Simulation summary

1. H loss from cyclo[CH$_{2}$CH$_{2}$CH$_{2}$CH$_{2}$CH$_{2}$CH$_{2}$]* to the surface, giving cyclo[CH$_{2}$CH$_{2}$CH$_{2}$CH$_{2}$CH$_{2}$CH]* + H*, on Al/Ru-terminated RuAl(110): optB88-vdW//rev-vdW-DF2 (remark: the same calculation in rev-vdW-DF2 missed its lab check) activation energy from the adsorbed reactant 0.80 eV, apparent activation energy relative to the gas-phase reactant -0.03 eV
2. transfer of one hydrogen atom from CH$_{4}$* to the surface, leaving CH$_{3}$*, on CoAl(110) (Al/Co-terminated, 6.6 preadsorbed Al(CH$_{3}$)/nm²), 0.91 nm² of surface per periodic cell: RPBE//rev-vdW-DF2 (remark: the barrier may be too high, as the path starts above the reactants' lowest state) activation energy from the adsorbed reactant 2.11 eV, apparent activation energy relative to the gas-phase reactant 2.15 eV, transition-state destabilization relative to the clean surface, both energies referenced to the gas (positive = less stable) 1.17 eV
3. reaction Ni(Cp)* → Ni(cyclo[CCHCHCHCH])* + H* on Al-terminated NiAl(100): optB88-vdW//rev-vdW-DF2 (remark: the same calculation in rev-vdW-DF2 missed its lab check) activation energy from the adsorbed reactant 1.47 eV
4. elementary step CH$_{3}$NCHC(CH$_{2}$)O* → CH$_{3}$NCH* + CH$_{2}$CO* over (Ni,Si)-terminated NiSi(010) indexed with b < a < c: rev-vdW-DF2 (remark: this method missed its lab check) activation energy from the adsorbed reactant 1.28 eV
5. decomposition of surface-bound NHNH to surface-bound NHN and hydrogen adatom on Rh(100): r2SCAN+rVV10//rev-vdW-DF2 (remark: the same calculation in rev-vdW-DF2 missed its lab check) activation energy from the adsorbed reactant 1.18 eV, apparent activation energy relative to the gas-phase reactant -2.29 eV
6. CH$_{3}$CH(CH$_{3}$)OH* dissociation to CH$_{3}$CH(CH$_{3}$)O* + H* on CO/Mo(110) with 10.7 CO species/nm², 1.12 nm² of surface per periodic cell: r2SCAN+rVV10//rev-vdW-DF2 (remark: the same calculation in rev-vdW-DF2 missed its lab check on clean surfaces' barriers) activation energy from the adsorbed reactant 0.65 eV, apparent activation energy relative to the gas-phase reactant 0.39 eV
7. reaction Al(C2H5)2(EtCp)* → Al(C2H5)2* + (EtCp)* on Al/Ir-terminated IrAl(110): RPBE//rev-vdW-DF2 (remark: an adsorbate's ring lies on the surface, and has nearly left its metal) activation energy from the adsorbed reactant 0.67 eV
8. the reaction CH2CHCH* → CH2CCH* + H* on Al/Rh-terminated RhAl(110) precovered with 5.9 Al(CH3) per nm², 1.01 nm² cell: RPBE//rev-vdW-DF2 (remark: the layer rearranges into a higher form than its reference, and a lower one may exist; an adsorbed state may be short-lived; the barrier may be far too high, as the path may not begin at the reactant's lowest pose; only an estimate, as no saddle converged) activation energy from the adsorbed reactant 1.40 eV
9. AlClF(ads) → AlCl(ads) + F(ads) on Al-terminated D023-ZrAl$_{3}$(110): rev-vdW-DF2 (remark: this method missed its lab check) activation energy from the adsorbed reactant 0.53 eV
10. the reaction Si2H6* → SiH3SiH2* + H* on Co/Si-terminated CoSi(100) precovered with 0.6 iPr-dad per nm², 1.56 nm² cell, iPr-dad: 1,4-diisopropyl-1,4-diazabutadiene: r2SCAN+rVV10//rev-vdW-DF2 (remark: the same calculation in rev-vdW-DF2 missed its lab check on clean surfaces' barriers; it may split as it lands; the slab's lower magnetic state isn't used) activation energy from the adsorbed reactant 0.25 eV
11. reaction RhF6* → RhF5* + F* on Si-terminated MnP-type RhSi(011) (axes b < a < c) precovered with 7.6 CH3 per nm², 1.58 nm² of surface per periodic cell: r2SCAN+rVV10//rev-vdW-DF2 (remark: the same calculation in rev-vdW-DF2 missed its lab check on clean surfaces' barriers; the layer rearranges into a higher form than its reference, and a lower one may exist; the search may have missed a lower arrangement of the layer) activation energy from the adsorbed reactant 0.28 eV, transition-state destabilization relative to the clean surface, both energies referenced to the gas (positive = less stable) 1.59 eV
12. the reaction HI* → H* + I* on Al-terminated Al3Ti(110) precovered with 6.4 I per nm², 1.4 nm² cell: r2SCAN+rVV10//rev-vdW-DF2 (remark: the same calculation in rev-vdW-DF2 missed its lab check on clean surfaces' barriers; the layer has a lower arrangement that the search missed) activation energy from the adsorbed reactant 0.72 eV, apparent activation energy relative to the gas-phase reactant 0.42 eV, transition-state destabilization relative to the clean surface, both energies referenced to the gas (positive = less stable) 0.71 eV
13. the reaction HI* → H* + I* on Ir(111) precovered with 2.9 PF3 per nm², 1.03 nm² cell: optB88-vdW//rev-vdW-DF2 (remark: the same calculation in rev-vdW-DF2 missed its lab check on clean surfaces' barriers; the saddle is mainly another motion than the bond's breaking) activation energy from the adsorbed reactant 0.14 eV, reverse E$_{a}$ relative to isolated adsorbed products 1.70 eV
14. reaction Ta((CH3)3CN)(N(CH3)2)2(NH2)* → Ta((CH3)3CN)(N(CH3)2)2(NH)* + H* on N-terminated ε-TaN(10-11): rev-vdW-DF2 (remark: this method missed its lab check) activation energy from the adsorbed reactant 1.07 eV
15. the reaction Ni(CH2CHCH2)(Cp)* → Ni(cyclo[CCHCHCHCH])(CH2CHCH2)* + H* on Ni-terminated δ-Ni2Si(100) (axes b < a < c) precovered with 5.7 CH3 per nm², 1.05 nm² cell: rev-vdW-DF2 (remark: this method missed its lab check on clean surfaces' barriers; the layer rearranges into a higher form than its reference, and a lower one may exist; the barrier may be too low, as DFT didn't follow the whole path) activation energy from the adsorbed reactant 0.57 eV
16. Si$_{2}$Cl$_{6}$* → 2SiCl$_{3}$* step on Si-terminated TaSi$_{2}$(10$\bar{1}$2) + 11.8 Si/nm², 1.53 nm² of surface per periodic cell: RPBE//rev-vdW-DF2 (remark: the reactant is unbound in this method, so this means little) activation energy from the adsorbed reactant 2.35 eV
17. decomposition of adsorbed SiCl$_{2}$OCH(CH$_{3}$)$_{2}$ to adsorbed CH$_{3}$CH(CH$_{3}$)O and adsorbed SiCl$_{2}$ on Si/Ti-terminated Ti$_{5}$Si$_{3}$(0001): RPBE//rev-vdW-DF2 (remark: the program warned about an electronic state; the barrier may be too low, as DFT didn't follow the whole path) activation energy from the adsorbed reactant 0.78 eV
18. reaction Cu(dmap)2* → Cu(CH3N(CH3)CH2CH(CH2)O)(dmap)* + H* on Al-terminated θ-CuAl2(001) precovered with 16.4 H per nm², 1.83 nm² cell, dmap: 1-dimethylamino-2-propoxide: RPBE//rev-vdW-DF2 (remark: the surface itself rearranges; a bond is so stretched that an adsorbate may be little more than its pieces; the layer rearranges into a higher form than its reference, and a lower one may exist; an adsorbed state may be short-lived; it may split as it lands; the barrier may be far too high, as the path may not begin at the reactant's lowest pose; may include a further rebuilding of the surface) activation energy from the adsorbed reactant 3.30 eV
19. the reaction SiCl4* → SiCl3* + Cl* on Si-terminated NiSi2(111) precovered with 5.2 CH2CHCH2 per nm², 1.15 nm² cell: RPBE//rev-vdW-DF2 (remark: the surface itself rearranges; the layer has a lower arrangement that the search missed; the search may have missed a lower arrangement of the layer; the barrier may be too low, as DFT didn't follow the whole path; the reactant is unbound in this method, so this means little) activation energy from the adsorbed reactant 2.86 eV
20. the reaction Ru(EtCp)(dmpd)* → Ru(cyclo[C(CH2CH3)CCHCHCH])(dmpd)* + H* on Ru(10-15) precovered with 5.9 CO per nm², 1.69 nm² cell, dmpd: 2,4-dimethylpentadienyl: rev-vdW-DF2 (remark: this method missed its lab check on clean surfaces' barriers; the barrier may be too high, as the path starts above the reactants' lowest state) activation energy from the adsorbed reactant 1.64 eV
21. the reaction SiClF* → SiF* + Cl* on Co/Si-terminated CoSi2(110): rev-vdW-DF2 (remark: this method missed its lab check) activation energy from the adsorbed reactant 0.35 eV
22. TaBr$_{5}$* → TaBr$_{4}$* + Br* on the Al-terminated Al$_{3}$Ta(110) surface with 5.0 C$_{2}$H$_{5}$/nm² preadsorbed, 1.4 nm² of surface per periodic cell: optB88-vdW//rev-vdW-DF2 (remark: the same calculation in rev-vdW-DF2 missed its lab check on clean surfaces' barriers; the layer rearranges into a higher form than its reference, and a lower one may exist) activation energy from the adsorbed reactant 0.68 eV, apparent activation energy relative to the gas-phase reactant -0.04 eV
23. the reaction CH3NCH2* → CH3NCH* + H* on Ni(111): rev-vdW-DF2 (remark: this method missed its lab check) activation energy from the adsorbed reactant 0.22 eV, apparent activation energy relative to the gas-phase reactant -1.11 eV
24. reaction HCl* → Cl* + H* on Si-terminated PtSi(011) (axes b < a < c) precovered with 7.6 Pt per nm², 1.58 nm² of surface per periodic cell: RPBE//rev-vdW-DF2 (remark: an adsorbed state may be short-lived; the layer has a lower arrangement that the search missed; the saddle has no imaginary mode on a rigid slab; the reactant is unbound in this method, so this means little) activation energy from the adsorbed reactant 0.06 eV